Calculations on missing O atom with H added, near the boundary of amorphous Al2O3 on amorphous InGaZnO4 (at a depth of 1.5 Å in amorphous InGaZnO4 from interface 1) with r²SCAN (remark: one site in one model; shallow levels aren't counted; the passivant doesn't stay bonded at the defect; a nearby site is lower; a lower state of another sort isn't counted) yield a most stable charge state over the full EF range of the a-InGaZnO4 bandgap of 3 e.
Calculations on Ga-site W with added H close to the a-SiO2/a-InGaZnO4 interface (at a depth of 2.7 Å in amorphous InGaZnO4 from interface 1) with r²SCAN (remark: one site in one model; shallow levels aren't counted; the passivant doesn't stay bonded at the defect; includes a wider rearrangement of the stack; its depth differs with its charge) yield a most stable charge state over the full EF range of the a-InGaZnO4 bandgap of 4 e.